First-principles data

trigonal InGa3P3Sb [P3m1] (ε_biax = -1.6% in the (11-20) plane) was studied in r2SCAN+D3(BJ)-ATM+SOC, where its ΔE vs. the undeformed cell equals 5.753 meV per atom and its ⟨σ_∥⟩ (tension positive) equals -2.488 GPa.
Within r2SCAN, tetragonal MnAg2AuS4 [I-42m] (ε_biax = +1% in the (001) plane) (remark: without LO-TO splitting) is found to have a highest optical phonon frequency at Γ of 357 1/cm.
Within PBEsol+SOC, tetragonal CoIrNi2Cu8 [I4/mmm] is found to have a near-Fermi-level density of states (DOS, window half-width ≈ 0.4 eV) of 0.829 states/eV per atom, a largest local magnetic moment (spin contribution) of 1.591 μ_B and a largest magnitude of the atomic orbital moment μ_L of 0.125 μ_B.
Within LDA, monoclinic OsInOCl4 [C2/m] is found to have a lowest zone-center optical phonon frequency (negative if imaginary) of 53.84 1/cm.
Within r2SCAN, trigonal Sr3OSe2 [P-3m1] is found to have a ΔH_f of -2.44 eV per atom.
Within r2SCAN, tetragonal Pd2Ag2Al [I4/mmm] is found to have a near-Fermi-level density of states (DOS, window half-width ≈ 0.2 eV) of 0.248 states/eV per atom, a direction-averaged Drude plasma frequency of 6.812 eV, an unscreened plasma energy in the basal plane of 6.358 eV, a free-carrier plasma energy in the c direction of 7.639 eV, a ρ_0λ averaged over transport directions of 12.34 10⁻¹⁶ Ω m² and a ρλ figure of merit for basal-plane transport of 13.38 10⁻¹⁶ Ω m².
Within PET-MAD-S 1.6 (machine-learned potential), Zr3Cu4Ga2 [P-62m] is found to have an incompressibility of 121 GPa.
Within HSE06+D3(BJ), AgAuBr3Cl [Cc] is found to have an electron band mass of 0.73 m₀.